a free-standing (110) film of 6 cation layers cut from tetragonal (P42/nmc) ZrO2, indexed on a 3.6 × 3.6 × 5.2 Å cell, with 2 NH3 taken up on each face per 26 Å² cell by HSE06 on r²SCAN+rVV10 geometries (remark: not checked against measurements) => energy of the uncleaved crystal above the bulk monoclinic phase (space group P21/c) 95.3 meV per cation
a free-standing (100) film of 6 cation layers cut from tetragonal (P42/nmc) Hf0.5Zr0.5O2, indexed on a 3.6 × 3.6 × 5.2 Å cell, Hf and Zr in alternate planes, bare by LDA on r²SCAN+rVV10 geometries (remark: not checked against measurements) => energy of the uncleaved crystal above the bulk monoclinic phase (space group P21/c) 84.5 meV per cation
slab model of the tetragonal HfO2 (100) surface (P42/nmc, free-standing, 8 cation layers), indexed with a = 3.6 Å, b = 3.6 Å, c = 5.2 Å, coverage of 3 HF per 37 Å² on each surface by PBEsol on r²SCAN+rVV10 geometries (remark: not checked against measurements) => energy of the uncleaved crystal above the bulk monoclinic phase (space group P21/c) 134.8 meV per cation